Simulation summary

polar o-phase ZrO$_{2}$ (Pca21, No. 29) with Se at an anion-site fraction of 3.12%, shift-across path via Pbcm (O crosses the cation planes), homogeneous reversal, Zr$_{32}$O$_{62}$Se$_{2}$ cell, zero stress; r²SCAN+rVV10; volume per cation site (TS) 34.14 Å3; calculated E$_{g}$ (at the transition state) 2.33 eV
Be and Zr co-doped wurtzite GaN (16.7% and 16.7% of cation sites, respectively), fully relaxed, one Ga$_{32}$Be$_{8}$Zr$_{8}$N$_{48}$ SQS, uniform switching through the layered hexagonal (P6_3/mmc) structure; r²SCAN+rVV10; volume per cation site (TS) 22.49 Å3; c/a at the transition state 1.447; calculated E$_{g}$ (at the transition state) 1.49 eV
Ba-substituted polar orthorhombic Hf$_{0.5}$Zr$_{0.5}$O$_{2}$ with Ba on 3.12% of cation sites and 1.56% of the O sites vacant to compensate it, Zr$_{16}$Hf$_{15}$BaO$_{63}$ SQS (one configuration), (001) film strained biaxially by -2%, collective polarization reversal, anions crossing the cation planes, Pbcm-mediated; r²SCAN+rVV10; volume per cation site (TS) 32.75 Å3; calculated E$_{g}$ (at the transition state) 4.11 eV
yttrium and tungsten co-doped o-Hf$_{0.5}$Zr$_{0.5}$O$_{2}$ (Pbcn), dopant contents 6.25% Y and 3.12% W of cation sites, fully relaxed Zr$_{15}$Hf$_{14}$Y$_{2}$WO$_{64}$ supercell, one special quasi-random structure; r²SCAN+rVV10; volume per cation site 36.85 Å3
polar orthorhombic (Pca21) Hf$_{0.25}$Zr$_{0.75}$O$_{2}$ with Ti on 6.25% of the cation sites, zero stress, single Zr$_{23}$Hf$_{7}$Ti$_{2}$O$_{64}$ SQS cell, homogeneous polarization switching with polar and spacer layers interchanged; r²SCAN+rVV10 (remark: another path to the same state is lower); volume per cation site (TS) 35.71 Å3; calculated E$_{g}$ (at the transition state) 3.89 eV
polar orthorhombic (Pca21) ZrO2 with Lu on 6.25% of the cation sites and compensating vacancies on 1.56% of the O sites, (111) film at 0% biaxial strain, one quasi-random Zr30Lu2O63 cell, uniform polarization reversal through the tetragonal structure; r²SCAN+rVV10; volume per cation site (TS) 34.09 Å3; calculated E$_{g}$ (at the transition state) 4.12 eV
polar orthorhombic (Pca21) Hf0.5Zr0.5O2 with Al on 6.25% of the cation sites and Ta on 6.25% of the cation sites, (001) film at 0% biaxial strain, one quasi-random Hf14Zr14Al2Ta2O64 cell, lowest unconstrained path found for polarization reversal in 32 formula units; r²SCAN+rVV10; volume per cation site (TS) 33.30 Å3; calculated E$_{g}$ (at the transition state) 4.43 eV
polar orthorhombic (Pca21) HfO2 with Sn on 6.25% of the cation sites, (001) film at -2% biaxial strain, one quasi-random Hf30Sn2O64 cell, uniform polarization reversal through the tetragonal structure; r²SCAN+rVV10; volume per cation site (TS) 32.24 Å3; calculated E$_{g}$ (at the transition state) 4.78 eV
polar orthorhombic (Pca21) Hf0.5Zr0.5O2 with Al on 12.5% of the cation sites and Mo on 6.25% of the cation sites, stress-free, one quasi-random Hf13Zr13Al4Mo2O64 cell; r²SCAN+rVV10; volume per cation site 33.09 Å3; mean polar displacement of the anions from their fluorite sites 0.189 Å
polar orthorhombic (Pca21) ZrO2 with Zn on 3.12% of the cation sites and compensating vacancies on 1.56% of the O sites, clamped to the polar phase's (001) plane at 0% biaxial strain, in its own lowest orientation, one quasi-random Zr31ZnO63 cell; r²SCAN+rVV10; volume per cation site 33.91 Å3; mean in-plane stress (tensile positive) 0.0 GPa
zinc blende BeO with Mg on 8.33% of the cation sites, stress-free, one quasi-random Be44Mg4O48 cell; r²SCAN+rVV10; volume per cation site 14.34 Å3
Mg-Ti co-doped h-BN-like AlN (8.33% Mg, 8.33% Ti of cation sites), constrained to be planar, in-plane lattice fixed to that of wurtzite (0001) at +3% biaxial strain, one Al$_{40}$Mg$_{4}$Ti$_{4}$N$_{48}$ special quasirandom structure; r²SCAN+rVV10; volume per cation site 19.41 Å3; c/a ratio 1.316; mean in-plane stress (tensile positive) -12.4 GPa
Sr/W co-substituted Pca2₁ HfO$_{2}$ (Sr on 6.25% of cation sites, W on 6.25% of cation sites), fully relaxed Hf$_{28}$Sr$_{2}$W$_{2}$O$_{64}$ supercell, one special quasi-random structure; r²SCAN+rVV10; volume per cation site 33.64 Å3; mean polar displacement of the anions from their fluorite sites 0.278 Å
polar orthorhombic (Pca21) Hf0.5Zr0.5O2 with Zn on 3.12% of the cation sites and compensating vacancies on 1.56% of the O sites, clamped to the polar phase's (001) plane at -2% biaxial strain, in its own lowest orientation, one quasi-random Zr16Hf15ZnO63 cell; r²SCAN+rVV10; volume per cation site 33.40 Å3; mean in-plane stress (tensile positive) -1.3 GPa
Ca and Zr co-doped wurtzite AlN (16.7% and 16.7% of cation sites, respectively), (0001) film biaxially strained by -3%, one Al$_{32}$Ca$_{8}$Zr$_{8}$N$_{48}$ SQS, P reversal in 48 f.u., lowest path found, path unconstrained; r²SCAN+rVV10; volume per cation site (TS) 24.08 Å3; c/a at the transition state 1.687; calculated E$_{g}$ (at the transition state) 2.42 eV
Mg/Mo co-substituted Pca2₁ ZrO$_{2}$ (Mg on 6.25% of cation sites, Mo on 6.25% of cation sites), fully relaxed Zr$_{28}$Mg$_{2}$Mo$_{2}$O$_{64}$ supercell, one special quasi-random structure; r²SCAN+rVV10; volume per cation site 33.59 Å3; mean polar displacement of the anions from their fluorite sites 0.272 Å
Ca/Zr co-doped zinc-blende Al$_{0.75}$Sc$_{0.25}$N (8.33% Ca and 8.33% Zr, as fractions of cation sites), fully relaxed Al$_{28}$Sc$_{12}$Zr$_{4}$Ca$_{4}$N$_{48}$ supercell, one special quasi-random structure; r²SCAN+rVV10; volume per cation site 24.51 Å3
N-substituted o-ZrO$_{2}$ (Pca2₁, polar) with N on 3.12% of anion sites and compensating vacancies on 1.56% of O sites, (111) film at -2% biaxial strain, Zr32O61N2 cell, lowest unconstrained path found for polarization reversal in 32 formula units; r²SCAN+rVV10; volume per cation site (TS) 33.47 Å3; calculated E$_{g}$ (at the transition state) 3.80 eV
Mg-substituted polar orthorhombic ZrO$_{2}$ with Mg on 6.25% of cation sites and 3.12% of the O sites vacant to compensate it, film orientation (111), biaxial strain 0%, one Zr$_{30}$Mg$_{2}$O$_{62}$ SQS, switching path: uniform, via tetragonal; r²SCAN+rVV10 (remark: the tetragonal structure is distorted); volume per cation site (TS) 33.84 Å3; calculated E$_{g}$ (at the transition state) 4.37 eV
polar orthorhombic (Pca21) HfO2 with Ba on 6.25% of the cation sites and compensating vacancies on 3.12% of the O sites, (001) film at -2% biaxial strain, one quasi-random Hf30Ba2O62 cell, uniform polarization reversal with oxygen crossing the cation planes, through Pbcm; r²SCAN+rVV10; volume per cation site (TS) 32.85 Å3; calculated E$_{g}$ (at the transition state) 4.03 eV
Zn/Ti co-doped zinc-blende Al$_{0.75}$Sc$_{0.25}$N (8.33% Zn and 8.33% Ti, as fractions of cation sites), fully relaxed Al$_{28}$Sc$_{12}$Ti$_{4}$Zn$_{4}$N$_{48}$ supercell, one special quasi-random structure; r²SCAN+rVV10; volume per cation site 23.16 Å3
Zn and Ge co-doped wurtzite AlN (25% and 25% of cation sites, respectively), fully relaxed, one Al$_{24}$Zn$_{12}$Ge$_{12}$N$_{48}$ SQS, uniform switching through the layered hexagonal (P6_3/mmc) structure; r²SCAN+rVV10; volume per cation site (TS) 20.84 Å3; c/a at the transition state 1.332; calculated E$_{g}$ (at the transition state) 1.00 eV
Nd-substituted polar orthorhombic HfO$_{2}$ with Nd on 6.25% of cation sites and 1.56% of the O sites vacant to compensate it, (001)-oriented film at 0% epitaxial strain, biaxial, one Hf$_{30}$Nd$_{2}$O$_{63}$ special quasirandom structure, uniform switching in which polar layers become spacers and vice versa; r²SCAN+rVV10 (remark: 4f levels left out); volume per cation site (TS) 34.03 Å3; calculated E$_{g}$ (at the transition state) 3.80 eV
Zn$_{0.67}$Mg$_{0.33}$O:Li (layered hexagonal, planarity enforced, Li = 8.33% of cations, compensating V_O = 4.17% of O sites), fully relaxed Zn$_{28}$Mg$_{16}$Li$_{4}$O$_{46}$ supercell, one special quasi-random structure; r²SCAN+rVV10; volume per cation site 22.20 Å3; c/a ratio 1.248
Mg-doped polar orthorhombic (Pca2_1) ZrO$_{2}$ with Mg on 3.12% of cation sites, compensating vacancies on 1.56% and uncompensated vacancies on 3.12% of the O sites, σ = 0, Zr$_{31}$MgO$_{61}$ SQS (one configuration), homogeneous P reversal through Pbcm, O anions traversing the metal planes; r²SCAN+rVV10; volume per cation site (TS) 32.79 Å3; calculated E$_{g}$ (at the transition state) 1.19 eV
layered hexagonal (held flat) Al0.75Sc0.25N with Si on 6.25% of the cation sites and compensating vacancies on 2.08% of the cation sites, clamped to the wurtzite phase's (0001) plane at -2% biaxial strain, one quasi-random Al32Sc12Si3N48 cell; r²SCAN+rVV10; volume per cation site 19.86 Å3; c/a ratio 1.470; mean in-plane stress (tensile positive) -37.0 GPa
antipolar orthorhombic (Pbca) HfO2 with Ca on 3.12% of the cation sites and Ta on 6.25% of the cation sites, stress-free, one quasi-random Hf29Ta2CaO64 cell; r²SCAN+rVV10; volume per cation site 32.88 Å3
Zn-Mo co-doped h-BN-like AlN (25% Zn, 8.33% Mo of cation sites), constrained to be planar, fully relaxed Al$_{32}$Zn$_{12}$Mo$_{4}$N$_{48}$ supercell, one special quasi-random structure; r²SCAN+rVV10 (remark: an electronic state is unsure); volume per cation site 20.78 Å3; c/a ratio 1.294; spin-only net moment per cell, calculation started from ferromagnetic alignment 1 μB
antipolar Pbca-Hf$_{0.5}$Zr$_{0.5}$O$_{2}$ with 12.5% of the host cations replaced by scandium and 3.12% of the oxygen sites left vacant to compensate, film constrained in plane to the (001) net of the polar phase, biaxially strained by +2%, own lowest-energy orientation, alloy modeled by one Hf$_{14}$Zr$_{14}$Sc$_{4}$O$_{62}$ SQS; r²SCAN+rVV10; volume per cation site 33.91 Å3; mean in-plane stress (tensile positive) 5.9 GPa
wurtzite Al0.67Sc0.33N with Zn on 2.08% of the cation sites and O on 2.08% of the anion sites, stress-free, one quasi-random Al31Sc16ZnN47O cell, uniform polarization reversal through the layered hexagonal structure; r²SCAN+rVV10; volume per cation site (TS) 22.04 Å3; c/a at the transition state 1.294; calculated E$_{g}$ (at the transition state) 2.07 eV
Ca-Si co-doped h-BN-like GaN (8.33% Ca, 8.33% Si of cation sites), constrained to be planar, in-plane lattice fixed to that of wurtzite (0001) at 0% biaxial strain, one Ga$_{40}$Ca$_{4}$Si$_{4}$N$_{48}$ special quasirandom structure; r²SCAN+rVV10; volume per cation site 22.41 Å3; c/a ratio 1.578; mean in-plane stress (tensile positive) -17.8 GPa
layered hexagonal (held flat) Al0.75Sc0.25N with Zn on 2.08% of the cation sites and Zr on 2.08% of the cation sites, stress-free, one quasi-random Al34Sc12ZrZnN48 cell; r²SCAN+rVV10; volume per cation site 21.49 Å3; c/a ratio 1.259